Computed values

monoclinic Fe3Pd8 (space group C2/m); r²SCAN; bulk modulus: 183 GPa
triclinic ZnGa2S2TeSe (space group P1), +1.6% uniaxial strain along [001], other dimensions held; HSE06; onset of strong absorption (10 per μm): 3.312 eV; reflectance at 589 nm: 20.47 %; refractive index at 589 nm: 2.652; extinction coefficient at 589 nm: 0.000; refractive index at 193 nm: 2.564; extinction coefficient at 193 nm: 1.890
tetragonal Ta3W2 (space group I4/mmm); PBEsol; density of states within about 0.2 eV of the Fermi level: 0.854 states/eV per atom; shear modulus (Hill average): 68.65 GPa; Young's modulus (Hill average): 188.5 GPa; elastic constant C11: 359.8 GPa; elastic constant C12: 189.8 GPa; elastic constant C13: 192.6 GPa [measured: Ta0.6W0.4 (alloy, Im-3m): Young's modulus = 290 GPa (polycrystal, powder metallurgy, read from smoothed curve)]
monoclinic NaHgSe (space group C2/m); r²SCAN; hole mass (harmonic mean over directions): 0.514 m_e
tetragonal MnCoSe2 (space group P-4m2); r²SCAN+rVV10 (remark: doubtful: it relaxed to a cell whose proportions differ from the given one's by over 8%); lowest optical phonon at the zone centre (negative if imaginary): -596.4 cm⁻¹
Al4NP2Sb (space group Pm), on the lattice of Ga4NP2Sb; PBEsol; density of states within about 0.2 eV of the Fermi level: 0.165 states/eV per atom
orthorhombic ZrNiSi3 (space group Cmmm), at 3 GPa; r²SCAN; lattice constant a: 3.863 Å; lattice constant b: 20.15 Å; lattice constant c: 3.770 Å; density: 5.301 g/cm³; mean distance to the nearest neighbour: 2.317 Å; shortest distance from Si to its first shell of neighbours: 2.155 Å
trigonal CoNi3Cu2 (space group P3m1), -1.2% uniaxial strain along [11-20]; PET-OMat-S (machine-learned potential); volume: 11.0 Å³ per atom
monoclinic stannic fluoride (space group C2/c); HSE06+D3; lattice constant a: 10.04 Å; lattice constant b: 4.910 Å; lattice constant c: 4.880 Å; density: 5.460 g/cm³; mean distance to the nearest neighbour: 2.072 Å; β of the conventional cell: 99.98 ° [measured: SnF4 (tetragonal, I4/mmm): density = 4.78 g/cm³]
SiBi4Te7 (space group P-3m1), -0.75% biaxial strain in the (0001) plane; rev-vdW-DF2; energy relative to the unstrained cell: 0.768 meV/atom; mean in-plane stress, positive in tension: -0.494 GPa
ScTaCo4Ga2 (space group P-6m2); r²SCAN; volume: 14.0 Å³ per atom
rhombohedral BiSbSeTe2 (space group R3m); rVV10 (remark: without LO-TO splitting); top optical phonon: 163 cm⁻¹
ScMn2B6 (space group Immm), spins alternating (110) planes; r²SCAN; density of states within about 0.4 eV of the Fermi level: 0.321 states/eV per atom; largest spin moment on one atom: 1.690 μB; energy relative to the ferromagnetic start: 11.19 meV per Mn atom
Al8SiCN4S2 (space group Amm2); r²SCAN; lattice constant a: 6.830 Å; lattice constant b: 6.759 Å; lattice constant c: 9.540 Å; density: 2.837 g/cm³; mean distance to the nearest neighbour: 2.009 Å; shortest distance from Si to its first shell of neighbours: 2.270 Å
orthorhombic Cs2PtSb2 (space group Cmcm); revTPSS (remark: doubtful); hole mass (harmonic mean over directions): 1.122 m_e
CdHg3Zn4Se8 (space group P3m1), -0.8% biaxial strain in the (10-10) plane; r²SCAN; lattice constant c: 27.36 Å; density: 6.486 g/cm³; mean distance to the nearest neighbour: 2.515 Å; shortest distance from Hg to its first shell of neighbours: 2.622 Å; longest distance from Hg to its first shell of neighbours: 2.637 Å; strain normal to the (10-10) plane: 0.835 %
tetragonal TlLiZnS2 (space group I-4m2); PET-MAD-S 1.6 (machine-learned potential); volume: 20.8 Å³ per atom
trigonal HfTaNb (space group P3m1); r²SCAN; volume: 19.4 Å³ per atom
C6N6O3 (space group P21); PBEsol+D3 (remark: doubtful); hole mass (harmonic mean over directions): 7.369 m_e
orthorhombic In7Pb5 (space group Pmm2), +0.75% biaxial strain in the (001) plane; HISS; volume: 28.6 Å³ per atom
triclinic C2H8ClNOGe (space group P-1), at 1.5 GPa; HSE06+D3; computed band gap: 5.37 eV
orthorhombic CaPbSn2O6 (space group Pmm2); r²SCAN; energy of formation: -1.99 eV per atom
tetragonal ordered Hf0.5Ti1.5N (space group P4mm); rSCAN; density of states within about 0.2 eV of the Fermi level: 0.467 states/eV per atom
orthorhombic CsUAuS3 (space group Cmcm); PBEsol+SOC; net moment: 0.28 μB per atom
Sc6SnTe4S (space group C2/m); HSE06; volume: 23.9 Å³ per atom
cubic SiC2N4 (space group Pn-3m), +3.6% biaxial strain in the (111) plane; GW (G₀W₀@HSE06) (remark: doubtful: the step to a band edge, which was taken from another method's bands, may not hold here); computed band gap: 6.87 eV
Heusler NbCo2Al (space group Fm-3m); SCAN; computed band gap: 0.00 eV
hexagonal Ni3In (space group P6_3/mmc); AM05; density of states within about 0.2 eV of the Fermi level: 1.117 states/eV per atom; spin polarisation near the Fermi level: -40.61 %; largest spin moment on one atom: 0.186 μB
monoclinic RuSe4 (space group C2/m); SCAN; density of states within about 0.2 eV of the Fermi level: 0.265 states/eV per atom
monoclinic C10H8N2 (space group P2_1/c), +3% uniaxial strain along [001]; HSE06+BSE; binding energy of the lowest direct exciton: 1.394 eV; energy of the lowest bright exciton: 2.827 eV; refractive index at 589 nm with excitons: 1.918
monoclinic Ga3BNAs3 (space group Cm); MS0 (remark: doubtful: it includes the strain energy of another functional's geometry); energy of formation: -0.07 eV per atom
Na2ZrSeO6 (space group R-3), -1% biaxial strain in the (0001) plane; HSE06; computed band gap: 3.89 eV